DFT (PBEsol) run on ordered Cd₀.₇₅Hg₀.₂₅Se₀.₂₅Te₀.₇₅ (R3m, no. 160), (11-20) slab, film 4.5 angstroms in thickness finished: mean distance to the nearest neighbour = 2.685 Å, distance between the film's outermost nuclei = 2.958 Å, shortest distance between two atoms = 2.568 Å